C₁₃H₆S₁₂ in #2 | r²SCAN | electronic band gap at the r2SCAN level without SOC 1.02 eV
CaScIn in #194 | r²SCAN | B0 48 GPa
CsPaCl14 in P1 | r²SCAN+rVV10 | normalized first moment of the occupied Cl 3p projected density of states about the VBM -2.15 eV
Ag₃NbSe₂S₂ in #35 | r²SCAN+rVV10 | hole effective mass along [001] 0.81 mₑ | a-axis hole mass mh,a 0.84 mₑ | b-axis hole mass mh,b 0.85 mₑ
Sc6Ge2SiS3 in C2/m | r²SCAN | V/N 19 A^3/atom
Ta₃Co in #223 | r²SCAN | optical reflectivity R at 450 nm 68 % | optical reflectivity R at 550 nm 68 % | optical reflectivity R at 633 nm 67 % | optical reflectivity R at 650 nm 67 %
MnAg2Au8 in C2/m | r²SCAN | mean Mn Bader volume 11.0 Å3 | mean Ag Bader volume 15.5 Å3 | mean Au Bader volume 18.5 Å3
ZrCr₂ in #63 | r²SCAN | density of states at the Fermi level 0.75 per eV per atom
SiC₂N₆H₁₂F₆ in #12 | r²SCAN+rVV10 | Si-site Vzz 0.114 ×10²¹ V/m² | Si quadrupolar asymmetry parameter ηQ 0.91 | C-site Vzz 2.77 ×10²¹ V/m² | C quadrupolar asymmetry parameter ηQ 0.02
La₁₁Ni₄Zn₉ in #65 | r²SCAN | 3d-projected electron count per Zn site in the occupied bands 9.9 | centroid of the occupied Zn 3d PDOS (EF = 0) -7.13 eV
Zr₅FeSb₃ in #193 | r²SCAN | Fe-site Vzz -1.84 ×10²¹ V/m² | Fe quadrupolar asymmetry parameter ηQ 0.06 | Sb-site Vzz -6.33 ×10²¹ V/m² | Sb quadrupolar asymmetry parameter ηQ 0.69 | magnitude of the Sb quadrupole coupling constant 83.1 MHz | highest zero-field quadrupole resonance frequency of the Sb nuclei 23.1 MHz
Rb2MgSn in Cmcm | r²SCAN | electron effective mass me* along the c direction 0.19 mₑ | electron mass parallel to the a-axis 0.29 mₑ | me* along b 0.63 mₑ